DFT results

Q: What does r2SCAN+rVV10 give for Sr2PdCu (P63/mmc)?
A: The ρ is 4.52 g cm⁻³, the E_hull (compound itself excluded from the hull) is 23 meV/atom, the cohesion energy is 3.43 eV/atom and the density of states at the Fermi energy is 0.65 per eV per atom.

Q: What does DFT (r2SCAN) give for Pt₂Ca₅Sb (#140)?
A: The ρ is 5.38 g cm⁻³, the E_hull (compound itself excluded from the hull) is 12 meV/atom, the cohesion energy is 4.01 eV/atom and the density of states at the Fermi energy is 0.55 per eV per atom.

Q: What does DFT (r2SCAN) give for WCr₇Ba₂₄O₄₈ (#8)?
A: The ρ is 4.71 g cm⁻³, the E_hull (compound itself excluded from the hull) is 33 meV/atom and the cohesion energy is 5.38 eV/atom.

Q: What does DFT (r2SCAN) give for brown phase CuNd₂BaO₅?
A: The ρ is 7.19 g cm⁻³ and the E_hull (compound itself excluded from the hull) is -25 meV/atom.

In the lab, SnBi2Te4 (R-3m) shows a density of 7.49 g/cm³ (trigonal, calculated from lattice parameters).
Q: What does vdW-DF-cx give for SnBi₂Te₄ (#166)?
A: The ρ is 7.48 g cm⁻³ and the E_hull (compound itself excluded from the hull) is 0 meV/atom.

Q: What does DFT (r2SCAN) give for Ni₂₁Ce₂B₆ (#225)?
A: The ρ is 8.80 g cm⁻³, the E_hull (compound itself excluded from the hull) is 13 meV/atom, the cohesion energy is 5.24 eV/atom and the density of states at the Fermi energy is 0.75 per eV per atom.

Q: What does DFT (r2SCAN) give for ZrSc₂C₂ (#166)?
A: The ρ is 4.19 g cm⁻³, the E_hull (compound itself excluded from the hull) is 8 meV/atom, the cohesion energy is 6.54 eV/atom and the density of states at the Fermi energy is 0.41 per eV per atom.

Task: estimate the DFT (r2SCAN) result for Ta₃C (#166).
Answer: ρ 15.32 g cm⁻³, E_hull (compound itself excluded from the hull) 98 meV/atom, cohesion energy 8.25 eV/atom and density of states at the Fermi energy 0.44 per eV per atom

Task: estimate the r2SCAN+rVV10 result for Ga₃Sc₆O₂ (#139).
Answer: ρ 4.30 g cm⁻³, E_hull (compound itself excluded from the hull) 72 meV/atom, cohesion energy 5.21 eV/atom and density of states at the Fermi energy 0.32 per eV per atom

As measured, NiTe (NiAs type, P63/mmc) has a density of 8.37 g/cm³ (X-ray density, X-ray powder diffraction). As measured, NiTe (P63/mmc) has a cohesive energy of 660 kJ/mol (heats of formation).
Q: What does r2SCAN+rVV10 give for NiTe (#166)?
A: The ρ is 7.35 g cm⁻³, the E_hull (compound itself excluded from the hull) is 23 meV/atom, the cohesion energy is 3.86 eV/atom and the density of states at the Fermi energy is 0.68 per eV per atom.

Q: What does DFT (r2SCAN) give for Nb₃ZrP₄ (#221) (NM calculation)?
A: The ρ is 6.10 g cm⁻³, the cohesion energy is 5.70 eV/atom and the density of states at the Fermi energy is 0.641 per eV per atom.

Task: estimate the DFT (r2SCAN) result for Pd₂UGe₂ (#139).
Answer: ρ 10.69 g cm⁻³, E_hull (compound itself excluded from the hull) -36 meV/atom, cohesion energy 4.88 eV/atom and density of states at the Fermi energy 0.66 per eV per atom

Task: estimate the r2SCAN+rVV10 result for CuZn2AlS4 (I-42m).
Answer: ρ 3.87 g cm⁻³, E_hull (compound itself excluded from the hull) 1 meV/atom and cohesion energy 3.91 eV/atom

Task: estimate the r2SCAN+U result for Na3CoO3 (P-1).
Answer: ρ 3.07 g cm⁻³ and E_hull (compound itself excluded from the hull) -12 meV/atom

Q: What does DFT (r2SCAN) give for Ag₄Cu₃ (#139)?
A: The ρ is 9.98 g cm⁻³, the E_hull (compound itself excluded from the hull) is 52 meV/atom, the cohesion energy is 3.26 eV/atom and the density of states at the Fermi energy is 0.28 per eV per atom.

Task: estimate the DFT (r2SCAN) result for Cu8Ga (I4/mmm).
Answer: ρ 9.08 g cm⁻³, E_hull (compound itself excluded from the hull) 5 meV/atom, cohesion energy 3.82 eV/atom and density of states at the Fermi energy 0.30 per eV per atom

Task: estimate the DFT (r2SCAN) result for GaInTe₃ (#9).
Answer: ρ 5.44 g cm⁻³, E_hull (compound itself excluded from the hull) 3 meV/atom and cohesion energy 2.84 eV/atom

Task: estimate the DFT (LDA) result for Zr6P2O (C2/m).
Answer: ρ 6.84 g cm⁻³, E_hull (compound itself excluded from the hull) 18 meV/atom and density of states at the Fermi energy 0.57 per eV per atom

Q: What does DFT (r2SCAN) give for Y₃CBi (#65)?
A: The ρ is 6.66 g cm⁻³, the E_hull (compound itself excluded from the hull) is -3 meV/atom, the cohesion energy is 5.16 eV/atom and the density of states at the Fermi energy is 0.50 per eV per atom.

Q: What does DFT (r2SCAN) give for RhMgSi (#62)?
A: The ρ is 5.62 g cm⁻³, the E_hull (compound itself excluded from the hull) is -67 meV/atom, the cohesion energy is 4.69 eV/atom and the density of states at the Fermi energy is 0.37 per eV per atom.

Task: estimate the DFT (PBEsol) result for W8Cr (I4/mmm).
Answer: ρ 18.41 g cm⁻³, E_hull (compound itself excluded from the hull) 43 meV/atom and density of states at the Fermi energy 0.45 per eV per atom

Q: What does DFT (r2SCAN) give for SrCaC₂O₆ (#26)?
A: The ρ is 3.34 g cm⁻³, the E_hull (compound itself excluded from the hull) is 3 meV/atom and the cohesion energy is 6.04 eV/atom.

Task: estimate the DFT (PBEsol) result for VHfGe (#139).
Answer: ρ 10.39 g cm⁻³, E_hull (compound itself excluded from the hull) 14 meV/atom and density of states at the Fermi energy 0.49 per eV per atom

Task: estimate the DFT (r2SCAN) result for GaCo₃Ge₂ (#191).
Answer: ρ 7.90 g cm⁻³, E_hull (compound itself excluded from the hull) 7 meV/atom, cohesion energy 4.24 eV/atom and density of states at the Fermi energy 0.34 per eV per atom

Q: What does DFT (r2SCAN) give for Al₃₁Ba₁₆TlO₆₄ (#1)?
A: The ρ is 4.21 g cm⁻³, the E_hull (compound itself excluded from the hull) is 9 meV/atom and the cohesion energy is 6.19 eV/atom.

Q: What does DFT (r2SCAN) give for Sn₄PtRh₂ (#12)?
A: The ρ is 10.35 g cm⁻³, the E_hull (compound itself excluded from the hull) is 43 meV/atom, the cohesion energy is 4.68 eV/atom and the density of states at the Fermi energy is 0.45 per eV per atom.

Task: estimate the OFR2 result for IrFe₅Si₂ (#115).
Answer: ρ 9.68 g cm⁻³ and density of states at the Fermi energy 0.53 per eV per atom

Measurements on SnInCuS4 (cubic, Fd-3m) find a density of 4.906 g/cm³ (calculated from X-ray cell).
Q: What does DFT (r2SCAN) give for SnInCuS₄ (#82)?
A: The ρ is 4.25 g cm⁻³, the E_hull (compound itself excluded from the hull) is 45 meV/atom and the cohesion energy is 3.60 eV/atom.

Task: estimate the DFT (r2SCAN) result for Ni₇MnAs₂ (#139).
Answer: ρ 8.24 g cm⁻³, E_hull (compound itself excluded from the hull) 49 meV/atom, cohesion energy 4.34 eV/atom and density of states at the Fermi energy 0.62 per eV per atom

Q: What does r2SCAN+rVV10 give for HfNbO4 (I41md)?
A: The ρ is 7.59 g cm⁻³, the E_hull (compound itself excluded from the hull) is 95 meV/atom and the cohesion energy is 7.40 eV/atom.

Q: What does r2SCAN+rVV10 give for GeAsTe₃ (#11)?
A: The ρ is 6.13 g cm⁻³, the E_hull (compound itself excluded from the hull) is 51 meV/atom, the cohesion energy is 2.89 eV/atom and the density of states at the Fermi energy is 0.35 per eV per atom.

Q: What does DFT (r2SCAN) give for Zr4CoAg (P4/mmm)?
A: The ρ is 7.36 g cm⁻³, the E_hull (compound itself excluded from the hull) is 4 meV/atom, the cohesion energy is 5.21 eV/atom and the density of states at the Fermi energy is 0.50 per eV per atom.